According to HSE, KTiO3 in C2/m, #12 has a formation enthalpy of -2.35 eV atom⁻¹. According to optB88-vdW, YRhPtZn in F-43m (remark: doubtful: it includes the strain energy of another functional's geometry) has a formation enthalpy of -0.77 eV atom⁻¹. At the r²SCAN level, VCr2 in I4/mmm, #139 shows a formation enthalpy of 0.09 eV atom⁻¹. At the r²SCAN level, hexagonal perovskite BaNiO3 shows a formation enthalpy of -1.96 eV atom⁻¹. At the HSE level, SrCaPtAu in F-43m, #216 shows a formation enthalpy of -0.75 eV atom⁻¹. At the LDA level, Ca2PdAu in Fm-3m, #225 shows a formation enthalpy of -0.75 eV atom⁻¹. According to MACE-MPA-0 (machine-learned potential), Ta2NbSi3C6 in P3m1 has a formation enthalpy of -0.02 eV atom⁻¹. At the HSE level, Mg2ZrTaN4 in P2/m, #10 (remark: doubtful: it includes the strain energy of another functional's geometry) shows a formation enthalpy of -1.29 eV atom⁻¹. At the PET-MAD-S 1.6 (machine-learned potential) level, MgK2ZnH5F in I4mm, #107 shows a formation enthalpy of -0.74 eV atom⁻¹. According to GGA-PBEsol, Al3BP3Sb in P3m1, #156 has a formation enthalpy of -0.09 eV atom⁻¹. According to LDA, HfSiO4 in I41/amd (remark: doubtful: it includes the strain energy of another functional's geometry) has a formation enthalpy of -3.63 eV atom⁻¹. Measurements on HfSiO4 (I41/amd) find a formation enthalpy of -2050.6 kJ/mol (hafnon (zircon structure), 298 K, drop solution calorimetry). At the GGA-PBEsol level, CdAsP in I2_12_12_1, #24 shows a formation enthalpy of -0.05 eV atom⁻¹.